Calculated properties

r2SCAN, harmonic gives B4Fe2Mn (space group Immm, no. 71) a highest r2SCAN phonon frequency of 895 cm-1, a softest cell-doubling zone-boundary phonon in r2SCAN (imaginary frequencies given as negative) of 124 cm-1, a ratio of upper to lower edge energy of the lowest-energy phonon gap with the r2SCAN meta-GGA (taken as 1 if gapless) of 1.34 and a r2SCAN harmonic volumetric specific heat at 298 K of 3.561 MJ/(m³·K).